Q: What does RS-DDH give for monoclinic InVO4 (space group C2/m)?
A: The calculated largest eigenvalue gap in the neighborhood of the Fermi level is 5.388 eV and the calculated occupied-unoccupied gap is 5.388 eV.

Q: What does DD-r2SCANH give for a neutral vacant B site (VB) (site 2 of 2) in monoclinic Al2BP3 (space group No. 8) (cell size N_atoms = 72)?
A: The calculated largest eigenvalue gap in the neighborhood of the Fermi level is 0.645 eV and the largest local spin magnetic moment μ_spin is 0.275 Bohr magnetons.